Calculated properties

## aluminum nitride (AlN) [P63mc, no. 186], hexagonal wurtzite, shear plane (11-22), shear direction [-1-123], cell otherwise free to deform
PBEsol results
remark: the same calculation in r2SCAN missed its lab check
theoretical strength in shear τth (first local maximum of the Cauchy stress): 19.0 GPa

## Si [Fd-3m, no. 227], under (110)[001] shear, all other stress components relaxed
RPBE results
remark: the same calculation in r2SCAN missed its lab check
theoretical strength in shear τth (first local maximum of the Cauchy stress): 16.4 GPa